Computed values

r²SCAN gives a (100) slab of Pd₂SrGe₂ (I4/mmm) (thickness t = 4.4 Å) a DOS near E_F (about ±0.2 eV) of 0.705 states/eV per atom.
HSE gives a (010) slab of SnCd₂O₄ (roughly 10 Å in thickness, outermost Cd sites occupied by Ge) a calculated band gap of 2.49 eV.